## V2OCl4 in Pnna
r2SCAN+U+rVV10 results
calculated minimum direct energy gap: 1.62 eV